Compound; Symmetry; Case; Theory; Remark; Result
HgCdTe2; P3m1, #156; -; HSE06; -; calculated band gap 0.56 eV
zinc cyanamide; R-3m, #166; -; r2SCAN+rVV10; -; K0 129 GPa
BaAu2; P6/mmm; -; r2SCAN; -; net magnetic moment μ 0.00 Bohr magnetons per atom
TlGa3O6 (40-1); Cm, #8; -; r2SCAN; perhaps lowered by a distortion; surface energy γ 0.82 J/m^2
Cu2B2SeS3; C2, #5; -; HSE06; -; "calculated minimum direct band gap 2.56 eV; calculated Eg^SOC 2.56 eV"
HgGa2S2; P-6m2; -; r2SCAN; -; net magnetic moment μ 0.00 Bohr magnetons per atom
ZnSc6N4; I4/mmm; (114) surface; r2SCAN; -; work function Φ 2.76 eV
Tl2GaAlTe4 (110); I-42m, #121; -; r2SCAN; -; surface energy γ 0.15 J/m^2
ScZr4Os5; R-3m, #166; -; r2SCAN; -; "density 13.05 g/cc; decomposition energy (negative if stable) -1 meV atom⁻¹; atomization energy per atom 7.36 eV per atom; electronic DOS g(EF) 0.20 per eV per atom"
LaAc3Al4O12; P4/mmm, #123; -; HSE06; -; net magnetic moment μ 0.00 Bohr magnetons per atom
Ti2Al4C5; R-3m, #166; -; r2SCAN; -; E_form -0.42 eV per atom
Cu7SnS8; F-43m; (111) surface; r2SCAN; -; surface energy γ 0.39 J/m^2
Ag2HgGeTeSe3; Cm, #8; -; Meep, on r2SCAN+rVV10; -; "wire grid polarizer contrast ratio at 365 nm 18.5 dB; wire-grid polarizer transmittance at 365 nm 71 %"
tungsten trioxide; P6, #168; temperature: 300; r2SCAN+U; -; lattice thermal conductivity along the c axis at room temperature (BTE, r2SCAN+U) 9.41 W/m·K
NiRuBe2; Fm-3m, #225; -; r2SCAN; -; mean atomic volume 9.7 Å³ per atom
TiMo3N4; Fmm2; -; r2SCAN; -; E_form -0.86 eV per atom
Pt4Ge3Sb2Te3; P1, #1; -; r2SCAN+rVV10; -; "density 10.62 g/cc; decomposition energy (negative if stable) 20 meV atom⁻¹; atomization energy per atom 4.64 eV per atom"
K4NaCaNi6O12; P1, #1; -; r2SCAN+U; the magnetic order is undecided; "largest atom-resolved magnetic moment 1.62 μ_B; magnetic polarization J 0.03 T; magnetic energy difference ΔE = E_other − EFM (lowest-energy other order) -20.8 meV per magnetic atom"
Cu3WO6; Pa-3; temperature: 300; Boltzmann equation in r2SCAN+U; without scattering by spins; "average lattice thermal conductivity at room temperature (r2SCAN+U) 1.84 W/m·K; r2SCAN+U BTE phonon thermal conductivity κph in the direction of poorest heat conduction at room temperature 1.84 W/m·K; r2SCAN+U Boltzmann-transport phonon thermal conductivity anisotropy factor (highest/lowest direction) at room temperature 1.00"
Cs2HgSnTe4; I-42m, #121; temperature: 300; Boltzmann equation in PET-MAD, on a structure that the potential relaxed and DFT didn't; -; "average κL at room temperature (MLIP, BTE) 0.55 W/m·K; lattice thermal conductivity along the most conductive direction at room temperature from the Boltzmann transport equation with a machine-learned potential 0.85 W/m·K; lattice contribution to the thermal conductivity at room temperature, minimized over direction (Boltzmann equation, ML interatomic potential) 0.40 W/m·K; max/min LTC anisotropy at room temperature (MLIP-BTE) 2.13; average isotopically pure lattice thermal conductivity at room temperature (BTE, machine-learning potential) 0.55 W/m·K; avg. phonon linewidth/frequency (300 K, BTE, ML potential) 4.88 %"
Co3Mn3Ge2Te4; P-6m2, #187; -; r2SCAN; -; mean atomic volume 20.9 Å³ per atom
Li4IrN2; P63/mmc, #194; -; r2SCAN; -; net magnetic moment μ 0.00 Bohr magnetons per atom
OsTe2; Pa-3; -; QSGW; -; calculated band gap 0.68 eV
AlSbO3; R-3, #148; -; HSE06; -; "calculated minimum direct band gap 4.94 eV; calculated Eg^SOC 4.12 eV"
lithium niobate; P21212, #18; -; HSE06; -; net magnetic moment μ 0.00 Bohr magnetons per atom
K2Na2BeP2; C2/m, #12; temperature: 300; r2SCAN; -; lattice thermal conductivity along the c axis at room temperature (BTE, r2SCAN) 1.85 W/m·K
CaY3Se4; Pm-3m, #221; -; r2SCAN; -; mean atomic volume 24.2 Å³ per atom
KNa3Li(CN2)2(N3); C2/m; -; r2SCAN; -; mean atomic volume 12.7 Å³ per atom
SbSiSe3; P-31m; (0001) surface; r2SCAN+rVV10; -; VBM depth below vacuum 5.39 eV
Hf4Sb5Te3; Pmm2, #25; -; r2SCAN, with independent particles; -; "imaginary refractive index k of the film at 365 nm 2.52; Re(ñ) of the film at 365 nm 3.27"
Cu2HgTiSe4; I-42m; temperature: 600, bands: hse06, carriers: holes, doping: 19; strained cells' stresses (r2SCAN); -; input longitudinal modulus for the AMSET calculation 88 GPa
Se5S; C2; -; HSEsol; -; net magnetic moment μ 0.00 Bohr magnetons per atom